[r²SCAN+U] rhombohedral CaPd₃V₄O₁₂ (calcium palladium vanadium oxide) in R3̄: wavelength (dip in reflectance) = 440 nm, reflectance (dip in reflectance) = 25 %
[r²SCAN+rVV10] orthorhombic BaAg₂SbTe₄ in I222: wavelength (dip in reflectance) = 510 nm, reflectance (dip in reflectance) = 29 %
[DFT (r2SCAN)] tetragonal Ti₂NiPdCu₂Ga₂ in P4̄m2: wavelength (dip in reflectance) = 440 nm, reflectance (dip in reflectance) = 41 %
[DFT (r2SCAN)] tetragonal Y₅Ir₄Zn intermetallic in P4/mmm: wavelength (dip in reflectance) = 430 nm, reflectance (dip in reflectance) = 34 %
[DFT (r2SCAN)] Zr6Pt7Ga16 in Fm-3m: wavelength (dip in reflectance) = 540 nm, reflectance (dip in reflectance) = 48 %
[DFT (r2SCAN)] rhombohedral LaFeNi₂ intermetallic in R3̄m: wavelength (dip in reflectance) = 620 nm, reflectance (dip in reflectance) = 54 %
[DFT (r2SCAN)] orthorhombic HfAsTe in Immm: wavelength (dip in reflectance) = 440 nm, reflectance (dip in reflectance) = 37 %
[DFT (r2SCAN)] tetragonal V₂FePt intermetallic in P4/mmm: wavelength (dip in reflectance) = 550 nm, reflectance (dip in reflectance) = 55 %